| Compound | Space group | Theory | Softest optical mode frequency at q = 0 (negative if unstable) [cm^-1] |
|---|---|---|---|
| chromium selenide bromide | #59 | r2SCAN+rVV10 | 73.42 |